Simulation summary

ZrTi2SiO8 (Cmmm), (100) surface, 9.5 Å film; HISS (remark: doubtful: it includes the strain energy of another functional's geometry); surface energy: 1.20 J/m2
Cu2FeSiSe4 (Fmm2), Ga substituting for Si, 1 in 4; DFT (r2SCAN) (remark: doubtful); net spin moment of the cell: 0.193 μB; largest spin moment on one atom: 3.427 μB
Ta5Sn (Cmmm), (010) surface, 13.7 Å film; hybrid DFT (HSE06); calculated band gap: 0.00 eV
Ti-Ag-Al compound TiAgAl2 (P4mm), neutral missing aluminum atom (next to 8 Al and 4 Ti), 32-atom cell, from the pure elements; DFT (PBEsol); formation energy: 1.68 eV
SbS2, selenium at the sulfur position (next to 1 Sb) in a sheet, 1 in 20; hybrid DFT (HSE06) (remark: doubtful: the cells may differ in a second way, such as a distortion that only some of them made, so their differences needn't come from the stated change); calculated widest gap near the Fermi level: 2.332 eV; calculated gap between filled and empty levels: 2.332 eV
Zn3HgSTe3 (Amm2), (010) surface plane, 17.0 Å film; r2SCAN+rVV10; calculated smallest direct gap: 0.535 eV
Sr4IrO6 (strontium iridium oxide) (R-3c), lead at the iridium position, 1 in 4; DFT (PBEsol); net spin moment of the cell: 3 μB; largest spin moment on one atom: 0.561 μB
Cs2As3 (cesium arsenide) (Fmmm), neutral cesium interstitial, 30-atom cell; DFT (PBEsol); calculated widest gap near the Fermi level: 0.481 eV; calculated gap between filled and empty levels: 0.000 eV
BaAuSb (P63/mmc), neutral Au-on-Sb antisite, 24-atom cell, from the pure elements; LAK (remark: doubtful: it includes the strain energy of another functional's geometry); formation energy: 0.67 eV
Mo2Y2Ge2C (C2/m), (100) surface plane, 9.2 Å film; DFT (r2SCAN); calculated band gap: 0.00 eV
InAlB2P4 (Pmm2), Zn substituting for In, 1 in 4; hybrid DFT (HSE06) (remark: doubtful: the k-points may have missed a band edge, or a crossing of bands); calculated widest gap near the Fermi level: 0.583 eV
osbornite (TiN), lanthanum at the titanium position, 1 in 27; DFT (PBEsol); substitution energy: 4.68 eV
KPtF6 (potassium platinum fluoride) (R-3); SevenNet-0 (machine-learned potential); lowest optical phonon at the zone centre (negative if imaginary): 66.56 cm⁻¹
SrCaAuP (strontium calcium gold phosphide) (Cm); DFT (r2SCAN); shear modulus (Hill average): 12.69 GPa; Young's modulus (Hill average): 33.88 GPa; energy of mixing from Sr2AuP and Ca2AuP in the R3m structure: 12.81 meV/atom; Poisson's ratio (Hill average): 0.336; longitudinal speed of sound in a polycrystal: 3.201 km/s; transverse speed of sound in a polycrystal: 1.592 km/s
BaTaRuAs2 (barium tantalum ruthenium arsenide) (I-4m2), silicon at the arsenic position, 1 in 10; hybrid DFT (HSE06); density of states within about 0.4 eV of the Fermi level: 0.332 states/eV per atom
Ni-Pd-Sn compound NiPdSn8 (C222); PET-OMat-S (machine-learned potential); transverse speed of sound in a polycrystal: 1.600 km/s; elastic Debye temperature: 184.4 K
RuPt5 (P4/mmm); rev-vdW-DF2; density of states within about 0.2 eV of the Fermi level: 1.425 states/eV per atom
GaAl4PAs4 (Imm2), (100) surface, 6.0 Å film; HSE12s+SOC; calculated band gap: 0.93 eV
pyrite-type PdSe2, lutetium at the palladium position, 1 in 8; DFT (r2SCAN) (remark: doubtful); substitution energy: -2.71 eV
super-Cmcm InSb, nickel at the indium position (site 1 of 2), 1 in 12; PET-OMat-S (machine-learned potential); substitution energy: 0.57 eV
Nb-V-Mn compound NbVMn2 (P4/mmm); SevenNet-0 (machine-learned potential); volume: 12.9 Å³/atom
Co-Pt-Cu compound CoPt4Cu5 (P-1); MS-B86bl; density of states within about 0.2 eV of the Fermi level: 0.862 states/eV per atom; spin polarisation near the Fermi level: -49.30 %; largest spin moment on one atom: 2.146 μB
Sn3GeSi10 (Cm), phosphorus at the silicon position (site 9 of 10), 1 in 50; r2SCAN+SOC (remark: doubtful: it includes the strain energy of another functional's geometry); substitution energy: 0.49 eV
C49 ZrSi2, (100) surface plane, 5.5 Å film; DFT (PBEsol); work function: 4.45 eV; vs experimental value: ZrSi2 (Cmcm): work function 4.1 eV